First-principles data

formula, space group, case, method, remark, result
reaction CH3OH* → CH3* + OH* on Rh(211) precovered with 1.7 hfac per nm², -, "1.78 nm² cell, hfac: hexafluoroacetylacetonate", r²SCAN+rVV10//rev-vdW-DF2, the same calculation in rev-vdW-DF2 missed its lab check on clean surfaces' barriers; the layer has a lower arrangement that the search missed; the search may have missed a lower arrangement of the layer; the slab's lower magnetic state isn't used, activation barrier from the adsorbed reactant 1.54 eV; reverse activation barrier from the separately adsorbed products 2.22 eV
amorphous SiO2 with 4.1 OH per nm², -, "band of the O-H stretch of hydrogen-bonded OH bonded to Si (the higher in wavenumber of 2 such; one mode per cell) at the reacting site before the step O-H* + SiMe3(NC4H8) → O-SiMe2(NC4H8)* + CH4, 1.5 nm² cell", rev-vdW-DF2, "such values missed their lab check in r2SCAN+rVV10; one small patch, and a learned potential made the glass", harmonic wavenumber 3443 cm-1
β-silicon nitride, P63/m, "Ag-on-Si substitution, charge +1, spin 2, about Cs symmetry, nucleus: Si with 4 N at 1.71 to 1.76 Å, 1.76 Å from the atom with the most spin, the lower in axial coupling's size of 2 such", r²SCAN on HSE06 geometries, the ground state is unsure; the isotropic part lacks core polarization, isotropic ²⁹Si hyperfine coupling a 6.88 MHz; axial ²⁹Si hyperfine coupling b (A∥ = a + 2b) -0.21 MHz
HfO2, P42/nmc, La on Hf's site, r²SCAN with HSE06 band edges, "less sure for a partly filled d or f shell; the host's gap may be too narrow; set by a bond between the host's own atoms, which hardly bind the guest; this method missed its lab check", transition level above valence band (+1/-1) 1.32 eV; transition level below conduction band (+1/-1) 5.05 eV
a-InGaZnO4 functionalized with OH at 6.9 groups/nm², -, "surface O atom (bonded to Zn and Ga, and to Si of the adsorbate; 0.5 Å below the adsorbate-free surface's top heavy atom) beside intact adsorbed SiH2(NHtBu)2, adsorption density 0.43 nm⁻²", HSE06 ΔSCF on r²SCAN+rVV10 geometries, "its lab check passed, but had no case like this; one small patch, and a learned potential made the glass; the surface is metastable, as it has a lower form; a bond of the surface opens", "core-level O 1s binding energy (from the vacuum level of the adsorbate-free surface, calibrated to one measured line) 535.39 eV; core-level O 1s binding-energy shift (relative to the substrate's own line) 0.85 eV"
amorphous InGaZnO_x (In/Ga/Zn molar ratio 3/1/1), -, O atom (of those within 4 Å) whose 1s level changes most at an O vacancy holding two H (charge 0), HSE06 ΔSCF on r²SCAN geometries, not checked against measurements; a learned potential made the glass; some sites aren't minima in HSE06; some sites include a lasting rearrangement of the glass, "core-level O 1s binding-energy shift (relative to its element's mean in the defect-free film, mean over 8 sites) 0.00 eV; core-level O 1s binding-energy shift (relative to its element's mean in the defect-free film, lowest of 8 sites) -0.59 eV; core-level O 1s binding-energy shift (relative to its element's mean in the defect-free film, highest of 8 sites) 0.85 eV; scatter (1σ) of the core-level O 1s binding-energy shift (over 8 sites) 0.57 eV"
"Ge(100)-(2×1), with one SH and one H on each dimer, and every SH on the same side of the row", -, "band of the S-H stretch of weakly hydrogen-bonded SH bonded to Ge (the lower in wavenumber of 2 such; one mode per cell) at the reacting site after the step S-H* + Hf(NMe2)4 → S-Hf(NMe2)3* + HNMe2, 1.3 nm² cell", r²SCAN+rVV10, the product may have lower forms, harmonic wavenumber 2495 cm-1; harmonic wavenumber with D in place of H 1792 cm-1
cassiterite (tin dioxide), -, "Hg-on-Sn substitution, total magnetization (μB): 1 for q = -1, 0 for q = -2", HISS, -, mass-weighted displacement ΔQ between the charge states (-1/-2) 1.75 amu^½ Å; largest displacement of an atom between the charge states (-1/-2) 0.14 Å
amorphous In2O3, -, "O atom (bonded to 3 In at 2.00 to 2.10 Å), undefected host, quenched structure no. 7", r²SCAN with semicore states, such values missed their lab check; a learned potential made the glass, quadrupole coupling C_Q of ¹⁷O 5.23 MHz
SnS2 monolayer on a polar CuGaP2Se6 monolayer, -, "√3×√3/1×1 supercell, twist angle 30°, polar layer strained to match, its polarization pointing away from SnS2, which is on its Cu-free side", rev-vdW-DF2, not checked against measurements, valence band maximum relative to the vacuum above -6.077 eV; conduction band minimum relative to the vacuum above -5.416 eV
reaction of SnHCl3 with H2 to form SnH2Cl2 and HCl in the gas phase, -, -, transition-state theory with Eckart tunneling on r²SCAN-D4//ωB97X-D3(BJ), the same calculation in ωB97M-V missed its lab check on rates, "log10 of the rate constant in cm³ molecule⁻¹ s⁻¹ (100 °C, high-pressure limit) -34.8; log10 of the rate constant in cm³ molecule⁻¹ s⁻¹ (200 °C, high-pressure limit) -29.9; log10 of the rate constant in cm³ molecule⁻¹ s⁻¹ (300 °C, high-pressure limit) -26.6; log10 of the rate constant in cm³ molecule⁻¹ s⁻¹ (400 °C, high-pressure limit) -24.3"
amorphous In-Zn oxide (In:Zn = 1:5), -, "Zn atom (bonded to 4 O at 1.98 to 2.02 Å) (the lower in coupling of 2 such), defect-free, quenched sample 5", r²SCAN with semicore states, such values missed their lab check; a learned potential made the glass, quadrupole coupling C_Q of ⁶⁷Zn -13.9 MHz
(2×1) reconstruction of clean Si(001), -, "band of the C-H stretch of CH bonded to three Si (one mode per cell) at the reacting site after the step AsH3(g) → AsH2* + H* (at the two atoms of one dimer (bare Si and bare C)), 2.4 nm² surface cell", PBEsol, the product may have lower forms, harmonic wavenumber 2953 cm-1
α-Al2O3, R-3c, "Ga on Al's site next to La on Al's site, charge -1, spin 1/2, about C1 symmetry, nucleus: Al with 6 O at 1.84 to 1.98 Å, 3.67 Å from the atom with the most spin", DD-PBE0 on HSE06 geometries, "this charge is never the stable one; the sign means little, as η is near 1", quadrupole coupling eQVzz/h of ²⁷Al -2.85 MHz
gas-phase oxidative addition of CH4 at Ir(hfac)(CO) to form IrH(hfac)(CH3)(CO), -, hfac: hexafluoroacetylacetonate, transition-state theory with Eckart tunneling on r²SCAN-D4//ωB97X-D3(BJ), "the same calculation in ωB97M-V missed its lab check on rates; in ωB97M-V at 300 °C it's limited by collisions, so only an upper bound; overstated, as the saddle lies below the reactants; may be far slower at low pressure", "log10 of the rate constant in cm³ molecule⁻¹ s⁻¹ (100 °C, high-pressure limit) -9.3; log10 of the rate constant in cm³ molecule⁻¹ s⁻¹ (200 °C, high-pressure limit) -9.2; log10 of the rate constant in cm³ molecule⁻¹ s⁻¹ (300 °C, high-pressure limit) -9.2; log10 of the rate constant in cm³ molecule⁻¹ s⁻¹ (400 °C, high-pressure limit) -9.1"
bare Ru(0001) slab, -, "C atom (bonded to 2 H, N and C; C-N 1.47 Å, C-C 1.53 Å; one of 3 alike) of intact adsorbed Zr(NEtMe)4, adsorption density 0.63 nm⁻²", PBEsol ΔSCF on r²SCAN+rVV10 geometries, "its lab check passed, but had no case like this", "core-level C 1s binding energy (from the Fermi level, calibrated to one measured line) 285.33 eV"
reaction WH2Cp2(g) + 4 CH3CH2OH(g) → W(s) + 4 CH3CHO(g) + 5 C2H4(g), -, -, ωB97M(2) with measured sublimation enthalpies, the same calculation in ωB97M-V missed its lab check, reaction enthalpy at 298 K 3.50 eV
baddeleyite (zirconia), -, "Pt-on-Zr substitution, charge +2, spin 1, about C1 symmetry, nucleus: Zr with 7 O at 2.06 to 2.26 Å, 4.33 Å from the atom with the most spin", r²SCAN on HSE06 geometries, "not checked against measurements; a lower, rearranged state exists", quadrupole coupling eQVzz/h of ⁹¹Zr -27.9 MHz
regular Si-Si bond with added H and F near the interface of Si4O5N2 on Si(001), -, "1.0 Å deep in Si, measured from interface 1", HISS, one site in one model; not checked against measurements, binding energy (positive if bound) relative to a free H atom and a free F atom (charge +2 before and after) 8.59 eV; binding energy (positive if bound) relative to a free H atom and a free F atom (charge 0 before and after) 7.16 eV; binding energy (positive if bound) relative to a free H atom and a free F atom (Fermi level at the VBM of Si) 7.50 eV; binding energy (positive if bound) relative to a free H atom and a free F atom (Fermi level at mid-gap of Si) 7.16 eV; binding energy (positive if bound) relative to a free H atom and a free F atom (Fermi level at the CBM of Si) 7.16 eV
diamond (carbon), -, "Zn at an interstitial site, defect charge -1, spin magnetic moment 1 μ_B", r²SCAN + T-matrix, not checked against measurements; leaves out scattering by the defect's spin or reorientation, "lowest resonant phonon-scattering frequency (sharp or broad, from the scattering phase shifts) 6.9 THz"
Cu(dmap)2 adsorbed on Al/Cu-terminated θ-CuAl2(101), -, dmap: 1-dimethylamino-2-propoxide, detailed balance with unit sticking on optB88-vdW//rev-vdW-DF2, "the same calculation in rev-vdW-DF2 missed its lab check on binding energies; a bond is so stretched that an adsorbate may be little more than its pieces; some starts fell apart, so it may be short-lived", log10 of the desorption rate constant in s⁻¹ (200 °C) -27.5; log10 of the desorption rate constant in s⁻¹ (300 °C) -19.6; log10 of the desorption rate constant in s⁻¹ (400 °C) -14.1
bare β-Ga2O3 (010) surface, -, "F atom (bonded to 2 Ga of the surface) of reacted SiF4 (split into F3Si (on Ga and O) and F (on Ga)), adsorption density 0.73 nm⁻²", r²SCAN ΔSCF on r²SCAN+rVV10 geometries, "its lab check passed, but had no case like this; the surface is metastable, as it has a lower form; other products may be lower", "core-level F 1s binding energy (from the vacuum level of the adsorbate-free surface, calibrated to one measured line) 691.44 eV"
reaction Ni(CH2CHCH2)(Cp)* → Ni(Cp)* + CH2CHCH2* on Al/Ni-terminated NiAl(110) precovered with 2.1 CH3CH(CH2)CH3 per nm², -, supercell area of 0.94 nm², harmonic transition-state theory on RPBE//rev-vdW-DF2, "the path may rise further; only an estimate, as no saddle converged; may be too fast, as any rise to the separated fragments isn't counted; the reactant is unbound in this method, so this means little", log10 of the forward rate constant in s⁻¹ (200 °C) -0.7; log10 of the forward rate constant in s⁻¹ (300 °C) 1.5; log10 of the forward rate constant in s⁻¹ (400 °C) 3.1
beta-silicon carbide, -, "Fe-on-Si substitution, total magnetization (μB): 3 for q = +1, 4 for q = 0", r²SCAN, "a lower electronic state was found; such barriers missed their lab check, and real ones can be far lower", Marcus capture barrier (electron capture at charge +1) 0.78 eV; Marcus capture barrier (hole capture at charge 0) 0.04 eV
wurtzite GaN, P63mc, "interstitial P, neutral, 1 unpaired electron, 1e20 defects/cm³, 300 K, relaxation-time approximation", HSE06 (partly with r²SCAN force constants) + T-matrix and Boltzmann transport, "the same calculation in r2SCAN missed its lab check; leaves out scattering by the defect's spin or reorientation; from a small supercell, whose images affect the defect strongly", phonon frequency (below which 50% of the heat is carried) 1.9 THz; phonon mean free path (below which 50% of the heat is carried) 900 nm
the reaction Ni(CH2CHCH2)(Cp)* → Ni(CH2CCH2)(Cp)* + H* on Si-terminated NiSi2(111) precovered with 5.2 CH2CHCH2 per nm², -, 1.15 nm² cell, RPBE//rev-vdW-DF2, "the layer has a lower arrangement that the search missed; the surface itself rearranges; counts from the reactant's rearranged layer; the top may be too high, as its layer is in a higher form than the reactant's; the search may have missed a lower arrangement of the layer; it binds differently on the clean surface; the clean surface's value is doubtful", "energy of the transition state less that on the clean surface, both relative to the gas 3.37 eV"
bulk BP (F-43m) in which 1.56% of the phosphorus sites are occupied by silicon (impurity density 6.7×10²⁰ cm⁻³), -, "without spin-orbit coupling, periodic arrangement of neutral dopant atoms, undoped bulk r2SCAN cell dimensions", HSE06 on r²SCAN geometries, this method missed its lab check, optical effective mass of the holes 0.413 m_e; unscreened plasma energy 1.49 eV